First-principles data

formula	symmetry	method	remark	highest zone-center phonon [cm⁻¹]
PbMgSSe	P4/mmm	DFT-PBEsol	without LO-TO splitting	192